Simulation summary

Compound & Space group & Case & Functional & Net spin moment of the cell [μB] & Largest spin moment on one atom [μB] \\
\hline
LiCdPSe₄ & I-4 & neutral P vacancy defect, 35-atom supercell & r²SCAN & 1 & 0.238 \\